[DD-r2SCAN] GaInO4Zn (space group P2/m, No. 10), Cr replacing Ga, ordered cation sublattice, most stable configuration taken separately for each charge state (remark: not checked against measurements): double donor level (+2/+1) above Ev = 0.58 eV, dε(+2/+1)/dP, referenced to the VBM = -21 meV/GPa, rate of change with pressure of EC − ET for the (+2/+1) level = 44 meV/GPa